Simulation summary

MgCoSnO4 (Imma)
functional: r2SCAN+U and HSE06
high-frequency dielectric constant: 3.50
vibrational part of the static dielectric constant: 5.15
refractive index: 1.87
birefringence Δn: 0.073
below-gap reflectance: 0.092
electronic polarizability α<sub>e</sub>: 8.87 Å³ per formula unit